First-principles data

Crystal & Space group & Method & Remark & Result \\
\hline
Sb₄SeS₆ & P2, no. 3 & DD-RSH-CAM with spin-orbit coupling & - & theoretical smallest vertical gap relative to the band gap E_g, both from DD-RSH-CAM 0.08 eV \\
Co₂Be₁₁ & I-43m, no. 217 & r²SCAN & - & E_form -0.1 eV atom⁻¹ \\
LiGaNbN3 & P21 & at 0 K, r2SCAN & - & largest clamped electro-optic coefficient 2.13 pm/V; largest clamped electro-optic figure of merit n³r/ε with ε along the field 2.50 pm/V; maximum clamped electro-optic figure of merit n³r 34.0 pm/V \\
ZrSnO3 & R3m & HSE06, on the structure from r2SCAN & - & ε_∞ (HSE06) 5.03 \\
PtGa2V2Te7 & R3m & r2SCAN+D4 & - & total magnetic moment per atom 0.0 μB per atom \\
CaHgO₂ (113) & Cmcm, no. 63 & r²SCAN & may be polar & surface energy per unit area 0.7 J/m² \\
BaSr₃CdZn₃Sn₁₉ & R3m, no. 160 & r2SCAN+rVV10 & - & E_form -0.3 eV atom⁻¹ \\
Ti4SiC3 & R-3m & r²SCAN & - & E_form -0.9 eV atom⁻¹ \\